Simulation summary

Within r²SCAN+rVV10, the reaction O-H* + HfCl4 → O-HfCl3* + HCl at a full inhibitor layer of trimethoxy(propyl)silane (bound by Si(nPr)(OMe)3 + H* → SiC5H13O2* + CH4O; 2.0 per nm²), less one molecule per cell, on amorphous TiO2 with 4.1×10¹⁴ OH/cm² (slab cell with a surface area of 1.46 nm²) (remark: an unconfirmed saddle; one patch of a glass that a learned potential made) is found to have a net Bader charge of the reacting H atom at the TS of 0.49 e, a net Bader charge of the reacting Hf atom at the TS of 2.53 e and a net Bader charge of the reacting Cl atom at the TS of -0.55 e.

The reaction Hhfac → hfac* + H* (by O-H scission; Hhfac = hexafluoroacetylacetone (enol)) on clean Mo(110) surface (slab cell with a surface area of 1.12 nm²) was studied in r²SCAN+rVV10, where its net Bader charge of the reacting H atom at the TS equals 0.14 e.

Within r²SCAN+rVV10, the reaction O-H* + GaMe3 → O-GaMe2* + CH4 (GaMe3 = trimethylgallium) on amorphous HfO2 with 6.7 OH per nm² (1.19 nm² cell) (remark: one patch of a glass that a learned potential made) is found to have a net Bader charge of the reacting H atom at the TS of 0.47 e, a net Bader charge of the reacting Ga atom at the TS of 1.48 e and a net Bader charge of the reacting C atom at the TS of -0.45 e.

Within r²SCAN+rVV10, the reaction O-H* + HfCpCl3 → O-HfCl3* + CpH (HfCpCl3 = trichloro(cyclopentadienyl)hafnium) on amorphous WO3 with 4.1 OH per nm² (a model of tungsten's native oxide) (1.46 nm² cell) (remark: one patch of a glass that a learned potential made) is found to have a net Bader charge of the reacting H atom at the TS of 0.41 e and a net Bader charge of the reacting Hf atom at the TS of 2.50 e.